Calculations on *CH3C(CH2)N → *CH3CN + *CH2 on the Si-terminated (111) facet of CoSi2 with harmonic transition-state theory on r2SCAN+rVV10//rev-vdW-DF2 (remark: the same calculation in rev-vdW-DF2 missed its lab check on barriers) yield a log10 k_fwd (s⁻¹) at 200 °C of -2.8, a log10 k_fwd (s⁻¹) at 300 °C of -0.1, a log10 k_fwd (s⁻¹) at 400 °C of 1.9 and a base-10 logarithm of the per-site reverse rate constant in s⁻¹ at 300 °C and unit coverages of 5.4. With harmonic transition-state theory on optB88-vdW//rev-vdW-DF2, we obtain for loss of one H atom from adsorbed AlH(CH3) to the surface, forming Al(CH3)* and H*, on Al-terminated CuAl2(001) (θ phase) (remark: the same calculation in rev-vdW-DF2 missed its lab check on barriers; the surface itself rearranges) a log10 k_fwd (s⁻¹) at 200 °C of 8.7, a log10 k_fwd (s⁻¹) at 300 °C of 9.6, a log10 k_fwd (s⁻¹) at 400 °C of 10.2 and a base-10 logarithm of the per-site reverse rate constant in s⁻¹ at 300 °C and unit coverages of 12.3. Calculations on the loss of one Cl atom from adsorbed SiCl3CH3 to the Ir(111) surface, leaving SiCl2CH3* and Cl* with harmonic transition-state theory on r2SCAN+rVV10//rev-vdW-DF2 (remark: the same calculation in rev-vdW-DF2 missed its lab check on barriers) yield a log10 k_fwd (s⁻¹) at 200 °C of 7.2, a log10 k_fwd (s⁻¹) at 300 °C of 8.0, a log10 k_fwd (s⁻¹) at 400 °C of 8.6, a base-10 logarithm of the per-site reverse rate constant in s⁻¹ at 300 °C and unit coverages of -5.4 and a common logarithm of the reaction probability per molecule striking the surface from the gas at 300 °C of -2.2. Calculations on NH3* + F* → NH2* + HF* on TiN(100) (N/Ti termination) with harmonic transition-state theory on rev-vdW-DF2 (remark: this method missed its lab check on barriers; freeing the products takes more than this barrier; a lower minimum lies just before the saddle; a reactant or product has no intact minimum) yield a lg(k_f/s⁻¹) at 200 °C, site-normalised, unit coverages of -4.9, a lg(k_f/s⁻¹) at 300 °C, site-normalised, unit coverages of -1.7 and a lg(k_f/s⁻¹) at 400 °C, site-normalised, unit coverages of 0.6. With harmonic transition-state theory on rev-vdW-DF2, we obtain for the reaction Mo(acac)2* → Mo(acac)* + acac* on Mo(110) (acac: acetylacetonate) (remark: this method missed its lab check on barriers; only an estimate, as no saddle converged) a log10 k_fwd (s⁻¹) at 200 °C of -6.9, a log10 k_fwd (s⁻¹) at 300 °C of -3.3, a log10 k_fwd (s⁻¹) at 400 °C of -0.8 and a base-10 logarithm of the per-site reverse rate constant in s⁻¹ at 300 °C and unit coverages of -0.5. With harmonic transition-state theory on r2SCAN+rVV10//rev-vdW-DF2, we obtain for the reaction Al(Me-amd)(CH3)* → Al(CH3)* + Me-amd* on Ru(0001) (Me-amd: N,N'-dimethylacetamidinate) (remark: the same calculation in rev-vdW-DF2 missed its lab check on barriers) a log10 k_fwd (s⁻¹) at 200 °C of 8.8, a log10 k_fwd (s⁻¹) at 300 °C of 9.7, a log10 k_fwd (s⁻¹) at 400 °C of 10.3 and a base-10 logarithm of the per-site reverse rate constant in s⁻¹ at 300 °C and unit coverages of 8.6. With harmonic transition-state theory on r2SCAN+rVV10//rev-vdW-DF2, we obtain for the reaction P2* → 2 P* on Si-terminated C54-TiSi2(111) (remark: the same calculation in rev-vdW-DF2 missed its lab check on barriers) a log10 k_fwd (s⁻¹) at 200 °C of 8.5, a log10 k_fwd (s⁻¹) at 300 °C of 9.2, a log10 k_fwd (s⁻¹) at 400 °C of 9.7 and a base-10 logarithm of the per-site reverse rate constant in s⁻¹ at 300 °C and unit coverages of 7.2. Calculations on the reaction Mo(HN(CH3)2)(N(CH3)2)2N* → Mo(N(CH3)2)2N* + HN(CH3)2* on Mo/N-terminated β-Mo2N(001) with harmonic transition-state theory on optB88-vdW//rev-vdW-DF2 (remark: the same calculation in rev-vdW-DF2 missed its lab check on barriers; only an estimate, as no saddle converged) yield a log10 k_fwd (s⁻¹) at 200 °C of 0.8, a log10 k_fwd (s⁻¹) at 300 °C of 3.2, a log10 k_fwd (s⁻¹) at 400 °C of 4.9 and a base-10 logarithm of the per-site reverse rate constant in s⁻¹ at 300 °C and unit coverages of -0.9. Calculations on the splitting of surface-bound MoO2Cl2 into surface-bound MoO2Cl and one chlorine adatom on the molybdenum/silicon-terminated (110) face of tetragonal MoSi2 with harmonic transition-state theory on optB88-vdW//rev-vdW-DF2 (remark: the same calculation in rev-vdW-DF2 missed its lab check on barriers; it probably has a faster way to split) yield a log10 k_fwd (s⁻¹) at 200 °C of 10.0, a log10 k_fwd (s⁻¹) at 300 °C of 10.5, a log10 k_fwd (s⁻¹) at 400 °C of 10.9, a base-10 logarithm of the per-site reverse rate constant in s⁻¹ at 300 °C and unit coverages of 10.0 and a common logarithm of the reaction probability per molecule striking the surface from the gas at 300 °C of 0.0. With harmonic transition-state theory on RPBE//rev-vdW-DF2, we obtain for the reaction SiHF3* → SiF3* + H* on Rh(211) (remark: the path may rise further; it probably has a faster way to split; only an estimate, as no saddle converged; the reactant is unbound in this method, so this means little) a log10 k_fwd (s⁻¹) at 200 °C of 12.6, a log10 k_fwd (s⁻¹) at 300 °C of 12.5 and a log10 k_fwd (s⁻¹) at 400 °C of 12.5. Calculations on the surface reaction CHCNC_ads → CHC_ads + CN_ads at the Al/Ir-terminated (110) surface of IrAl with harmonic transition-state theory on r2SCAN+rVV10//rev-vdW-DF2 (remark: the same calculation in rev-vdW-DF2 missed its lab check on barriers) yield a log10 k_fwd (s⁻¹) at 200 °C of 10.6, a log10 k_fwd (s⁻¹) at 300 °C of 11.2, a log10 k_fwd (s⁻¹) at 400 °C of 11.5 and a base-10 logarithm of the per-site reverse rate constant in s⁻¹ at 300 °C and unit coverages of 6.1. With harmonic transition-state theory on RPBE//rev-vdW-DF2, we obtain for the reaction SiHOC(CF3)(CHC(CF3)(O))* → hfac* + SiH* on Cu(111) (hfac: hexafluoroacetylacetonate) a log10 k_fwd (s⁻¹) at 200 °C of 13.0, a log10 k_fwd (s⁻¹) at 300 °C of 13.1, a log10 k_fwd (s⁻¹) at 400 °C of 13.1 and a base-10 logarithm of the per-site reverse rate constant in s⁻¹ at 300 °C and unit coverages of 9.8. Calculations on the fragmentation of surface-bound SiI2N(C(CH3)(NCH3))(CH3) into SiI2 and N,N'-dimethylacetamidinate (Me-amd) adsorbates on MnP-type RhSi(011) with silicon termination (lattice constants b < a < c) (Me-amd: N,N'-dimethylacetamidinate) with harmonic transition-state theory on RPBE//rev-vdW-DF2 yield a log10 k_fwd (s⁻¹) at 200 °C of 6.8, a log10 k_fwd (s⁻¹) at 300 °C of 7.8, a log10 k_fwd (s⁻¹) at 400 °C of 8.5 and a base-10 logarithm of the per-site reverse rate constant in s⁻¹ at 300 °C and unit coverages of 1.7. With harmonic transition-state theory on RPBE//rev-vdW-DF2, we obtain for AlBrI* → AlBr* + I* on Al/Sc-terminated Al3Sc(111) a log10 k_fwd (s⁻¹) at 200 °C of 11.9, a log10 k_fwd (s⁻¹) at 300 °C of 12.0, a log10 k_fwd (s⁻¹) at 400 °C of 12.1 and a base-10 logarithm of the per-site reverse rate constant in s⁻¹ at 300 °C and unit coverages of 9.8. With harmonic transition-state theory on rev-vdW-DF2, we obtain for the reaction cyclo[CH(O)CHCHCHCH]* + O* → cyclo[CCHCH(O)CHCH]* + OH* on W(110) (remark: this method missed its lab check on barriers) a lg(k_f/s⁻¹) at 200 °C, site-normalised, unit coverages of -2.9, a lg(k_f/s⁻¹) at 300 °C, site-normalised, unit coverages of -0.1, a lg(k_f/s⁻¹) at 400 °C, site-normalised, unit coverages of 1.9 and a base-10 logarithm of the per-site reverse rate constant in s⁻¹ at 300 °C and unit coverages of 9.1. Calculations on the reaction HI* → H* + I* on Si-terminated NbSi2(10-12) with harmonic transition-state theory on RPBE//rev-vdW-DF2 (remark: the surface itself rearranges) yield a log10 k_fwd (s⁻¹) at 200 °C of 11.3, a log10 k_fwd (s⁻¹) at 300 °C of 11.6, a log10 k_fwd (s⁻¹) at 400 °C of 11.8, a base-10 logarithm of the per-site reverse rate constant in s⁻¹ at 300 °C and unit coverages of -1.8 and a common logarithm of the reaction probability per molecule striking the surface from the gas at 300 °C of -4.4. With harmonic transition-state theory on rev-vdW-DF2, we obtain for H atom transfer from adsorbed CH3C to the Al-terminated Al3Ti(110) surface, leaving CH2C* (remark: this method missed its lab check on barriers) a log10 k_fwd (s⁻¹) at 200 °C of 6.7, a log10 k_fwd (s⁻¹) at 300 °C of 7.7, a log10 k_fwd (s⁻¹) at 400 °C of 8.5 and a base-10 logarithm of the per-site reverse rate constant in s⁻¹ at 300 °C and unit coverages of 9.2.